{"compound": "tetragonal Ca₂ScAg₃", "space_group": "P4/mmm", "method": "HSE12s", "mean atomic volume [Å^3/atom]": 24}
{"compound": "tetragonal Cs₃Au₂Br", "space_group": "P4/mmm", "method": "HSE12", "calculated band gap Eg [eV]": 2.1}
{"compound": "hexagonal TaPtSi", "space_group": "P6₃mc", "method": "hybrid DFT (HSE06)", "mean atomic volume [Å^3/atom]": 15}
{"compound": "monoclinic Ba₂CaPbS₄", "space_group": "P2/m", "method": "DFT (r2SCAN)", "formation energy [eV per atom]": -2.0}
{"compound": "orthorhombic BaIBr", "space_group": "Pnma", "method": "DFT (r2SCAN)", "remark": "without LO-TO splitting", "highest Γ-point phonon frequency [cm⁻¹]": 122}
{"compound": "orthorhombic BaGa₂S₂Te₂", "space_group": "Cccm", "method": "DFT-PBEsol", "average ε∞": 7.049, "n∞ (orientational average)": 2.655}
{"compound": "RhPdZnIn", "space_group": "Cmm2", "method": "DFT (r2SCAN)", "a [angstrom]": 4.335, "b lattice parameter [angstrom]": 4.344, "lattice constant c [angstrom]": 6.477, "crystal density [g cm⁻³]": 10.61, "mean NN distance [angstrom]": 2.657, "avg. distance from In to its 14 NNs [angstrom]": 2.929}
{"compound": "monoclinic ordered SnS₀.₅Se₀.₅Te", "space_group": "Pm", "method": "BEEF-vdW", "formation energy [eV per atom]": -0.2}